DFT results

Calculations on V2MoAl (space group No. 71) with LDA yield an electronic DOS in a window of about ±0.4 eV centered on the Fermi energy of 1.092 states/eV per atom.

With r2SCAN, we obtain for ScInGaN3 (space group No. 156) (+1.5% strain along the [0001] axis, no transverse cell relaxation) a strain energy Es of 3.081 meV per atom and a stress along the uniaxial loading direction (positive for tension) of 6.185 GPa.

With PBEsol, we obtain for NaLi2VS2Se2 (space group No. 35) a speed of sound (shear waves, polycrystal) of 1.355 km s⁻¹ and an elastic-constant Debye temperature TD of 144.2 K.

Calculations on vanadium carbide (space group No. 63) (using the VB cell parameters) with r2SCAN yield a frequency of the lowest Γ-point optical mode (negative values denote imaginary frequencies) of -142.7 cm^-1.